{"compound": "interstitial O near the a-HfO2/a-Al2O3 interface", "system": "4.9 Å deep in the a-Al2O3 layer measured from interface 1, with bonds to 2 Al and 1 O when charged 0, and to 3 Al when charged -2", "method": "HSE", "remark": "one site in one model; a metastable level; the defect moves or rebonds away from this site; not converged with the cell's size; its depth differs with its charge; this method missed its lab check", "defect level (0/-1) above EV of a-HfO2 [eV]": 2.39, "trap level (0/-1) below EC of a-HfO2 [eV]": 3.16, "defect level (0/-1) above EV of a-Al2O3 [eV]": 2.36, "trap level (0/-1) below EC of a-Al2O3 [eV]": 3.08, "defect level (-1/-2) above EV of a-HfO2 [eV]": 1.86, "trap level (-1/-2) below EC of a-HfO2 [eV]": 3.69}
{"compound": "V_O with 2 added H near the a-HfO2/a-SiO2 interface", "system": "z = 1.2 Å into amorphous HfO2, with z = 0 at interface 1", "method": "TASK", "remark": "one site in one model; the passivant doesn't stay bonded at the defect; the same calculation in HSE06 missed its lab check", "defect level (+4/+2) above EV of a-HfO2 [eV]": 2.31}
{"compound": "substitutional nitrogen (N_O) near the interface in an amorphous HfO2-on-InGa3Zn2O8 stack, both layers amorphous", "system": "mixed Ga/In coordination (2 Ga, 1 In), 2.3 Å inside a-InGa3Zn2O8 from interface 1", "method": "HSE", "remark": "one site in one model; a metastable level; the glass itself may hold the carrier; includes a wider rearrangement of the stack; not converged with the cell's size; this method missed its lab check", "defect level (+2/+1) above EV of a-HfO2 [eV]": 1.58, "trap level (+2/+1) below EC of a-HfO2 [eV]": 3.98}
{"compound": "substitutional nitrogen (N_O) near the interface in an amorphous HfO2-on-InGaZn4O7 stack, both layers amorphous", "system": "mixed Hf/Zn coordination (3 Hf, 1 Zn), 2.8 Å inside a-HfO2 from interface 2", "method": "HSE", "remark": "one site in one model; includes a wider rearrangement of the stack; not converged with the cell's size; this method missed its lab check", "defect level (+2/+1) above EV of a-HfO2 [eV]": 1.89, "trap level (+2/+1) below EC of a-HfO2 [eV]": 3.67, "defect level (+1/-1) above EV of a-InGaZn4O7 [eV]": 2.12, "trap level (+1/-1) below EC of a-InGaZn4O7 [eV]": 0.36, "defect level (+1/-1) above EV of a-HfO2 [eV]": 2.05, "trap level (+1/-1) below EC of a-HfO2 [eV]": 3.50}